Simulation summary

When Ti2Ni2Cu3 in C2/m is calculated with r²SCAN, the K0 is 171 GPa.
We ran r²SCAN on the calcium yttrium copper sulfide CaYCuS₃ in Pnma, No. 62 and found that its average volume of calcium atoms by Bader partitioning is 13.7 Å3, its average volume of yttrium atoms by Bader partitioning is 14.0 Å3, its average volume of copper atoms by Bader partitioning is 13.1 Å3 and its average volume of sulfur atoms by Bader partitioning is 27.7 Å3.
We ran HSE06 on Mo₂Se₃S in P-6m2, No. 187 and found that its calculated smallest direct band-gap energy Eg,dir is 0.91 eV and its calculated band gap with SOC is 0.72 eV.
When intermetallic La₂RuCu₃Sn₄ in P-4m2, No. 115 is calculated with r²SCAN, the worst-axis resistivity scaling figure of merit ρ0 × λ is 36.8 ×10⁻¹⁶ Ω m².
When intermetallic Hf₂ZnIn in P4/mmm, No. 123 is calculated with r²SCAN, the elastic stiffness constant C11 is 158 GPa, the elastic stiffness constant C12 is 83.8 GPa, the elastic stiffness constant C13 is 93.0 GPa, the elastic stiffness constant C33 is 146 GPa, the elastic stiffness constant C44 is 72.0 GPa and the elastic stiffness constant C66 is 48.2 GPa.
When the bismuth sulfide Bi₅S₈ in F-43m, No. 216 is calculated with r²SCAN+rVV10, the elastic stiffness constant C11 is 46.5 GPa, the elastic stiffness constant C12 is 31.1 GPa and the elastic stiffness constant C44 is 6.2 GPa.
Experiment gives Tl6SeI4 (P4/mnc) a density of 7.4 g/cm³ (tetragonal). We ran r²SCAN+rVV10 on Tl₆SeI₄ (thallium selenoiodide) in P4/mnc, No. 128 and found that its shear modulus is 10.7 GPa, its Young's modulus is 26.3 GPa, its Poisson's ratio is 0.23, its density ρ is 7.46 g cm⁻³, its K is 16.2 GPa and its universal anisotropy is 0.09.
When intermetallic Zr₅MoZn₄ in P4/mmm, No. 123 is calculated with r²SCAN, the average volume of zirconium atoms by Bader partitioning is 16.5 Å3, the average volume of molybdenum atoms by Bader partitioning is 22.6 Å3 and the average volume of zinc atoms by Bader partitioning is 20.0 Å3.
When the iridium copper boride Ir₄Cu₂B₃ in Amm2, No. 38 is calculated with r²SCAN, the dip position in the reflection spectrum is 620 nm and the reflectance at the local minimum of the reflection spectrum is 46 %.
When intermetallic Ti₆PdBi in Pm-3, No. 200 is calculated with r²SCAN, the cell volume per atom is 17 Å³ per atom.
We ran r²SCAN on intermetallic Ca₂Mg₆Sn₃ in P-62m, No. 189 and found that its density of states at the Fermi level with spin-orbit coupling is 0.28 per eV per atom.
We ran r²SCAN shifted to the HSE06 gap on the sodium lead copper sulfide NaPbCuS₂ in P2/c, No. 13 and found that its calculated optical absorption onset relative to Eg is 1.04 eV, its E_onset (direct absorption, α = 10/μm) is 3.39 eV, its α at 589 nm (direct transitions only) is 0.00 per μm and its ideal solar cell efficiency η (thickness L = 0.5 μm, direct absorption) is 3.9 %.